Calculated properties

| formula | case | method | remark | result |
|---|---|---|---|---|
| amorphous Ga2O3 | O atom (bonded to 3 Ga; 3.54 Å from the defect) (the lower in coupling of 2 such) at interstitial H (charge +1; as a hydroxyl; nearest metals Ga at 2.4 Å, Ga at 2.5 Å, Ga at 2.8 Å, Ga at 3.3 Å and Ga at 3.3 Å) | HSE06 on r2SCAN geometries | such values missed their lab check; a learned potential made the glass; includes a lasting rearrangement of the glass | ¹⁷O quadrupolar coupling constant C_Q 3.84 MHz |
| a-InGaZnO4 (cooling rate 270 K/ps) | O atom (bonded to 1 Ga and 3 Zn; 3.59 Å from the defect) at interstitial H (charge -1; as a hydroxyl; nearest metals Zn at 2.5 Å, Ga at 2.8 Å, In at 2.9 Å, Zn at 3.0 Å and Ga at 3.1 Å) | HSE06 on r2SCAN geometries | such values missed their lab check; a learned potential made the glass; metals trap two of the electrons, and in HSE06 such forms are almost never as stable as charge +1; includes a lasting rearrangement of the glass | ¹⁷O quadrupolar coupling constant C_Q -2.24 MHz |
| amorphous In-Ga oxide (In:Ga = 1:1) | O atom (bonded to 1 In and 2 Ga; to 1 In and 3 Ga without the defect; 2.95 Å from the defect) at an O vacancy (charge +2; the missing O was bonded to 1 In and 2 Ga; nearest metals In at 2.1 Å, Ga at 2.2 Å, Ga at 2.3 Å, Ga at 2.7 Å and Ga at 3.2 Å) | LAK on r2SCAN geometries | such values missed their lab check; a learned potential made the glass; includes a lasting rearrangement of the glass | ¹⁷O quadrupolar coupling constant C_Q -3.21 MHz |
| amorphous InGaZnO_x (In/Ga/Zn molar ratio 2/1/1) | O atom (bonded to 1 In, 1 Ga and 1 Zn at 1.87 to 2.10 Å), quenched structure 4, no defects | r²SCAN | such values missed their lab check; a learned potential made the glass | ¹⁷O quadrupolar coupling constant C_Q 3.64 MHz; asymmetry parameter of the nuclear quadrupole interaction 0.21 |